HSE predicts that CuNi3V4O14 [#1] (remark: doubtful: it includes the strain energy of another functional's geometry) has an alloy formation enthalpy from the C2/c parent compounds Cu2V2O7 and Ni2V2O7 of 1.074 meV per atom.